{"formula": "InP (F-43m) with 6.25% of the In atoms replaced by Ca (1.2×10²¹ cm⁻³)", "case": "periodic array of neutral dopants, at the undoped r2SCAN+rVV10 lattice", "xc": "DFT (r2SCAN)", "remark": "not checked against measurements", "change from spin-orbit coupling in the Fermi level's depth in the band (undoped host with as many holes in rigid bands) [eV]": 0.029}
{"formula": "heavily thallium-doped Si3Ge (P-4m2) with 12.5% germanium-site substitution (1.5×10²¹ cm⁻³)", "case": "ordered alloy, periodic array of neutral dopants, at the undoped r2SCAN lattice", "xc": "DFT (r2SCAN)", "remark": "not checked against measurements", "change from spin-orbit coupling in the Fermi level's depth in the band (undoped host with as many holes in rigid bands) [eV]": 0.037}
{"formula": "Sb-site-doped InSb (F-43m) with 4.5×10²⁰ Ge atoms per cm³ (3.12% of that sublattice)", "case": "periodic array of neutral dopants, at the undoped r2SCAN+rVV10 lattice", "xc": "DFT (r2SCAN)", "remark": "not checked against measurements", "change from spin-orbit coupling in the Fermi level's depth in the band (undoped host with as many holes in rigid bands) [eV]": 0.161}
{"formula": "In_Cd-doped wurtzite CdSe (P63mc, 6.25% of Cd sites, 1.1×10²¹ cm⁻³)", "case": "periodic array of neutral dopants, at the undoped r2SCAN+rVV10 lattice", "xc": "DFT (r2SCAN)", "remark": "not checked against measurements", "change from spin-orbit coupling in the Fermi level's depth in the band (undoped host with as many electrons in rigid bands) [eV]": 0.001}